Formula	Symmetry	Case	Theory	Ionization potential [eV]
ZnAlNO	Pca21	(100) face, 8.2 Å film	r²SCAN+D3(BJ)-ATM	5.71